First-principles data

gaseous GeCl3(OSiH3), name: trichloro(siloxy)germane
functional: PBE0-D3(BJ)//ωB97X-D3(BJ)
remark: not checked against measurements; the ion is at best metastable
adiabatic ionization energy: 10.22 eV

InP (indium monophosphide), arsenic replacing indium, most favourable atomic arrangement for each defect charge
functional: hybrid DFT (HSE06)
transition level above the valence band top at a hydrostatic volume change of -1.5% (+1/0): 0.927 eV
transition level above the valence band top at a hydrostatic volume change of +1.5% (+1/0): 0.882 eV
transition level above the valence band top at -2% biaxial strain in the (001) plane (+1/0): 0.850 eV
transition level above the valence band top at +2% biaxial strain in the (001) plane (+1/0): 0.744 eV
transition level above the valence band top at -1% strain under uniaxial stress along [110] (+1/0): 0.855 eV
transition level above the valence band top at +1% strain under uniaxial stress along [110] (+1/0): 0.859 eV

fluorinated β-Ga2O3(010), with 11.6 F per nm², ligand transfer F* + TiCl4 → Cl* + TiFCl3, which hands Cl to a top Ga atom (originally bonded to 3 F and 2 O), 1.37 nm² cell
functional: rev-vdW-DF2//r2SCAN+rVV10
remark: not checked against measurements; the surface is metastable, as it has a lower form
adsorption energy before reaction (negative if bound): -1.14 eV
reaction energy (from the separated reactants to the separated products): -0.59 eV
reaction energy (from the separated reactants to the adsorbed products, before desorption): -1.47 eV
desorption energy of the gaseous product: 0.88 eV

gaseous As(CF3), name: (trifluoromethyl)arsenic
functional: r2SCAN-D4//ωB97X-D3(BJ)
remark: the singlet is spin-contaminated, so the true gap is probably about twice this
electronic energy of the singlet relative to the triplet: 0.31 eV

interstitial hydrogen near the interface between Si4O5N2 and Si(001), Δz = 0.9 Å into Si from interface 2, 1 N bonded in the +1 state, 1 Si in the -1 state
functional: hybrid DFT (HSE06)
remark: one site in one model; its depth differs with its charge; this method missed its lab check
effective correlation energy U (charge 0): -0.67 eV

an isolated pair of neutral He and Hg atoms, lowest electronic state found, head-on collision, by centre-of-mass energy
functional: scalar-relativistic Hartree-Fock
remark: not checked against measurements
distance of closest approach (at 1 eV): 2.042 Å
distance of closest approach (at 3 eV): 1.642 Å
distance of closest approach (at 10 eV): 1.260 Å
distance of closest approach (at 30 eV): 0.968 Å
distance of closest approach (at 100 eV): 0.690 Å
distance of closest approach (at 300 eV): 0.4865 Å

atomic F adsorbed on α-cristobalite SiO2(101) with 2.4 OSiMe3 and 2.4 OH per nm², 0.61/nm² coverage
functional: rev-vdW-DF2//r2SCAN+rVV10
remark: not checked against measurements; distant slab atoms move, so it may depend on the cell's size; one of several forms of this termination; at best metastable, as a reacted form is lower in r2SCAN+rVV10
adsorption energy (negative if bound): -1.64 eV
adsorption energy (against half a free F2 molecule): -0.46 eV

Ru(0001)-(2×2) with 0.25 ML of O in hcp sites, surface Ru atom (bonded to O and 9 Ru, and to O of the adsorbate; 1.1 Å below the adsorbate-free surface's top heavy atom; one of 6 alike) beside intact adsorbed RuO4, adsorption density 0.99 nm⁻²
functional: PBEsol ΔSCF on r2SCAN+rVV10 geometries
remark: its lab check passed, but had no case like this; partly dissociated, with a bond stretched by over 18%; at best metastable, as a reacted form is lower
core-level Ru 3d5/2 binding energy (from the Fermi level, calibrated to one measured line): 280.24 eV
core-level Ru 3d5/2 binding-energy shift (relative to the substrate's own line): 0.24 eV

HfO2 (space group Pca21), vacancy of Hf, charge -1, spin 1/2, about C1 symmetry, nucleus: Hf with 7 O at 2.05 to 2.31 Å, 4.16 Å from the atom with the most spin
functional: DD-PBE0 on HSE06 geometries
remark: the state is in doubt; the electron may be partly the host's own
net spin on the atom (in its Voronoi cell): 0.000 electrons

a-Al2O3 with a surface OH coverage of 7.2 per nm², reaction O-H* + MoO2Cl2 → O-MoO2Cl* + HCl at a full inhibitor layer of chlorotrimethylsilane (bound by SiMe3Cl + H* → SiC3H9* + HCl; 2.7 per nm²), 1.11 nm² supercell
functional: HSE06-D3(BJ)//r2SCAN+rVV10
remark: not checked against measurements; one patch of a glass that a learned potential made; the slab has a lower form
transition-state energy (relative to the separated reactants): 0.00 eV
activation barrier (from the adsorbed state): 0.74 eV
reaction energy (from the separated reactants to the adsorbed products): -0.57 eV
reaction energy (from the separated reactants to the separated products): -0.33 eV

a-Si3N4 with 4.3 NH2/nm² and 4.3 NH/nm², WF6 adsorbed on a full inhibitor layer of acetylacetone (enol) (bound by Hacac + NH2* → C5H7O2* + NH3; 3.4 per nm²), less one molecule per cell,, supercell area 1.16 nm², p_gas = 10 Pa
functional: transition-state theory on optB88-vdW//r2SCAN+rVV10
remark: not checked against measurements; one patch of a glass that a learned potential made; the slab has a lower form; with estimated vibrations
log10 of the equilibrium fractional coverage by the intact molecule, ignoring reactions (400 °C): -8.0

4-atom Ta nucleus on an Ir(111) substrate, most stable flat-lying geometry
functional: r2SCAN+rVV10
shortest Ta-Ta distance within the cluster: 2.65 Å
shortest distance to a surface Ir atom: 2.38 Å
net Bader charge on the cluster: 3.75 e
net Hirshfeld spin moment on the cluster: 0.8 μB
adhesion energy against the free cluster frozen in this shape (positive if bound): 23.23 eV